Calculated properties

LaBiN2Br2 [Pmm2] was studied in rVV10 (remark: doubtful: it includes the strain energy of another functional's geometry), where its formation enthalpy equals -0.53 eV per atom.